Sc6CuTeSe (P-6) / MACE-MPA-0 (machine-learned potential) / formation energy per atom: -0.7 eV/atom
CdSr2Ca2O5 (Cm) / DFT-r2SCAN / formation energy per atom: -2.7 eV/atom
Ni2HfGe2 (P4/nmm) / WC (remark: doubtful: it includes the strain energy of another functional's geometry) / formation energy per atom: -0.5 eV/atom
Ba2CaRuO6 (Fm-3m) / r²SCAN+D3(BJ) (remark: not the ground state) / formation energy per atom: -2.5 eV/atom
Ag2HgSnS2Se2 (C2) / TPSS (remark: doubtful: it includes the strain energy of another functional's geometry) / formation energy per atom: -0.2 eV/atom
Y6BS5 (C2/m) / DFT-r2SCAN / formation energy per atom: -2.1 eV/atom
WMoSSe3 (P2_1/m), free-standing 2D crystal, number of layers: 1 / r²SCAN+D3(BJ) / formation energy per atom: -0.7 eV/atom
Ru2CoNiAl4 (I4/mmm) / rev-vdW-DF2 (remark: doubtful: it includes the strain energy of another functional's geometry) / formation energy per atom: -0.6 eV/atom
Cd4ZnS4Se (R3m) / OFR2 (remark: doubtful: it includes the strain energy of another functional's geometry) / formation energy per atom: -0.7 eV/atom
HgIn2PbI3Cl (Cm) / PET-OMat-S+D3(BJ) (machine-learned potential) / formation energy per atom: -0.8 eV/atom
CsY2Br7 (Cmmm) / AM05 / formation energy per atom: -1.9 eV/atom
Pb2SiGeO6 (Fm-3m) / RPA@r²SCAN / formation energy per atom: -1.8 eV/atom
NbS2H (R3m), free-standing 2D crystal, number of layers: 1 / rev-vdW-DF2 / formation energy per atom: -0.9 eV/atom
Ga3AlP3Sb (R3m) / DFT-r2SCAN / formation energy per atom: -0.4 eV/atom
Cs2PdS2 (Cmc2_1) / DFT-HSE06 / formation energy per atom: -1.0 eV/atom
BaIrPtS4O2 (C2) / SCAN (remark: doubtful: it includes the strain energy of another functional's geometry) / formation energy per atom: -0.9 eV/atom